Simulation summary

argutite (GeO2), Mn_i defect, in the lowest-lying minimum on its diffusion path by r2SCAN (remark: not checked against measurements) → relaxation volume (charge state +3, electron reservoir at the VBM) 19.8 Å3, ΔV_rel (q = +3, EF = EC) 44.5 Å3